Compound & Symmetry & System & Functional & Result & observed \\
\hline
LuInV₂O₈ & I-4 & - & PET-OMAD-S (machine-learned potential) & bulk modulus 147 GPa & - \\
NaYOsH6 & F-43m & - & DFT (PBEsol) & formation energy -0.55 eV per atom & - \\
CrWMo₂Pt₈ & I4/mmm & - & DFT (PBEsol) & magnetic moment 0.06 μB per atom & - \\
Nb3Rh2Pt & P4/mmm & - & OFR2 & volume 15.6 Å³ per atom & - \\
LuSbBr₆ & C2 & - & MACE-MPA-0+D3(BJ) (machine-learned potential) & formation energy -1.55 eV per atom & - \\
C2F4 & P21/c & at 4 GPa & vdW-DF3-opt1 & volume 10.1 Å³ per atom & - \\
LaY₂NC₂ & P-3m1 & +1% (0001) biaxial strain & r2SCAN meta-GGA & volume 17.3 Å³ per atom & - \\
D019 Fe₃Sn & P6₃/mmc & - & PBEsol+SOC & density of states within about 0.2 eV of the Fermi level 0.647 states/eV per atom; largest spin moment on one atom 2.360 μB; largest orbital moment on one atom, in size 0.073 μB & ordered moment 2.27 μB (D0_19, for Fe, 77 K) \\
TiTaSi & P4/nmm & - & r2SCAN meta-GGA & density 8.609 g/cm³; mean distance to the nearest neighbour 2.604 Å; lattice constant a 3.739 Å; lattice constant c 7.090 Å; mean distance from the Ti site to its 5 nearest neighbours 2.685 Å & - \\
LiAgO & F-43m & - & RPA@r²SCAN & formation energy -0.73 eV per atom & - \\
L11 PdPt & R-3m & - & r²SCAN+D3(BJ)-ATM & density of states within about 0.2 eV of the Fermi level 1.787 states/eV per atom; mean Fermi velocity 3.549 10⁵ m/s; Drude plasma energy (mean over directions) 7.713 eV; Drude plasma energy (in the basal plane) 7.970 eV; Drude plasma energy (along c) 7.172 eV; resistivity times mean free path, ρλ (mean over directions) 4.482 10⁻¹⁶ Ω m² & - \\
CoNi3Cu2 & P2/m & - & PBEsol+SOC & density of states within about 0.2 eV of the Fermi level 1.116 states/eV per atom; largest spin moment on one atom 1.661 μB; largest orbital moment on one atom, in size 0.085 μB & - \\